Within ωB97M-V//ωB97X-D3(BJ), the gas-phase dissociation BMeI⁺ → BMe + I⁺ (remark: not checked against measurements) is found to have a ΔE_diss(0 K) of 6.19 eV.
Within ωB97M-V//ωB97X-D3(BJ), the gas-phase dissociation TiCpF3⁺ → TiCpF2 + F⁺ (remark: not checked against measurements) is found to have a ΔE_diss(0 K) of 13.21 eV.
Within ωB97M-V//ωB97X-D3(BJ), the gas-phase reaction BF2Cl⁻ → BFCl + F⁻ (remark: not checked against measurements; the ion is at best metastable) is found to have a ΔE_diss(0 K) of 3.70 eV.
anion dissociation (SiHF2⁻ → SiF2⁻ + H, gas phase) was studied in ωB97M-V//ωB97X-D3(BJ) (remark: not checked against measurements), where its ΔE_diss(0 K) equals 3.18 eV.
Within ωB97M-V//ωB97X-D3(BJ), the gas-phase dissociation GaOF⁻ → GaF + O⁻ (remark: not checked against measurements) is found to have a ΔE_diss(0 K) of 2.92 eV.
Within ωB97M-V//ωB97X-D3(BJ), the gas-phase dissociation ZnMe2(NCMe)⁺ → ZnMe(NCMe)⁺ + CH3 (NCMe: acetonitrile) (remark: not checked against measurements) is found to have a ΔE_diss(0 K) of 0.37 eV.
the gas-phase dissociation WOCl4(OH2)⁻ → WOCl3(OH2)⁻ + Cl was studied in ωB97M-V//ωB97X-D3(BJ) (remark: not checked against measurements; far from the other functionals; a ground state's spin is unsure), where its ΔE_diss(0 K) equals 4.13 eV.
Within ωB97M-V//ωB97X-D3(BJ), loss of Cl⁺ from gas-phase HfCl4(OH2)⁺ leaving neutral HfCl3(OH2) (remark: not checked against measurements) is found to have a ΔE_diss(0 K) of 7.93 eV.
the gas-phase reaction SiHI2⁻ → SiI2 + H⁻ was studied in ωB97M-V//ωB97X-D3(BJ) (remark: not checked against measurements), where its ΔE_diss(0 K) equals 4.12 eV.
the gas-phase dissociation GaHEt⁻ → GaEt + H⁻ was studied in ωB97M-V//ωB97X-D3(BJ) (remark: not checked against measurements), where its ΔE_diss(0 K) equals 1.94 eV.
POCl⁺ formation from gaseous PO2Cl⁺ by neutral loss of O was studied in ωB97M-V//ωB97X-D3(BJ) (remark: not checked against measurements), where its ΔE_diss(0 K) equals 3.77 eV.
BrF4⁺ formation from gaseous BrF5⁺ by neutral loss of F was studied in ωB97M-V//ωB97X-D3(BJ) (remark: not checked against measurements), where its ΔE_diss(0 K) equals 0.24 eV.
the gas-phase dissociation Rh(allyl)(CO)⁺ → Rh(allyl) + CO⁺ was studied in ωB97M-V//ωB97X-D3(BJ) (remark: not checked against measurements), where its ΔE_diss(0 K) equals 8.76 eV.
the gas-phase dissociation SiFCl2Br⁻ → SiFCl2 + Br⁻ was studied in ωB97M-V//ωB97X-D3(BJ) (remark: not checked against measurements), where its ΔE_diss(0 K) equals 1.59 eV.
the gas-phase dissociation BCl3(OMe2)⁻ (in loosely held pieces) → BCl2(OMe2) + Cl⁻ was studied in ωB97M-V//ωB97X-D3(BJ) (remark: not checked against measurements), where its ΔE_diss(0 K) equals 3.19 eV.
the gas-phase dissociation AlH(NEt2)⁻ → AlH⁻ + NEt2 was studied in ωB97M-V//ωB97X-D3(BJ) (remark: not checked against measurements), where its ΔE_diss(0 K) equals 3.36 eV.
the gas-phase dissociation Co(NH2)(chd)⁺ → Co(chd)⁺ + NH2 (chd: 1,3-cyclohexadiene) was studied in ωB97M-V//ωB97X-D3(BJ) (remark: not checked against measurements; a ground state's spin is unsure), where its ΔE_diss(0 K) equals 2.69 eV.
the gas-phase dissociation C2HCl3⁺ → CCl2CCl⁺ + H (parent molecule: trichloroethylene) was studied in ωB97M-V//ωB97X-D3(BJ) (remark: not checked against measurements), where its ΔE_diss(0 K) equals 4.20 eV.
Within ωB97M-V//ωB97X-D3(BJ), the gas-phase dissociation SnHF⁺ → SnF + H⁺ (remark: not checked against measurements) is found to have a ΔE_diss(0 K) of 6.63 eV.
Within ωB97M-V//ωB97X-D3(BJ), the gas-phase dissociation (CF3CO)2O⁺ → CF3CO2⁺ (as loosely held pieces) + CF3CO (parent molecule: trifluoroacetic anhydride) (remark: not checked against measurements) is found to have a ΔE_diss(0 K) of 0.18 eV.
Within ωB97M-V//ωB97X-D3(BJ), the gas-phase dissociation HfCl(OH)⁻ → HfCl⁻ + OH (remark: not checked against measurements) is found to have a ΔE_diss(0 K) of 6.13 eV.
loss of F⁺ from gas-phase CF3CHF⁺ leaving neutral CF3CH (parent molecule: 1,2,2,2-tetrafluoroethyl radical) was studied in ωB97M-V//ωB97X-D3(BJ) (remark: not checked against measurements), where its ΔE_diss(0 K) equals 13.10 eV.
Within ωB97M-V//ωB97X-D3(BJ), the gas-phase dissociation Mo(CO)5(CNMe)⁺ → Mo(CO)4(CNMe) + CO⁺ (CNMe: methyl isocyanide) (remark: not checked against measurements; far from the other functionals) is found to have a ΔE_diss(0 K) of 8.63 eV.
Within ωB97M-V//ωB97X-D3(BJ), loss of Cl⁺ from gas-phase TaFCl3⁺ leaving neutral TaFCl2 (remark: not checked against measurements; a ground state's spin is unsure; spin-contaminated) is found to have a ΔE_diss(0 K) of 9.85 eV.